Simulation summary

bare TiN(100) versus amorphous SiO2 with 4.1 OH per nm², initial uptake of MoCl5 after the inhibitor bis(dimethylamino)dimethylsilane (100 Pa; a layer with a one-molecule gap in each cell wherever it stays), precursor at 10 Pa / transition-state theory on rev-vdW-DF2//r2SCAN+rVV10 (no better than guessing on published processes) (remark: this method missed its lab check on sticking probabilities; first steps on ideal surfaces, not a film's selectivity; one patch of a glass that a learned potential made; the slab has a lower form; this approach missed its lab check on selectivity) / orders of magnitude in uptake-rate ratio, TiN(100) over SiO2, at 250 °C: 6.9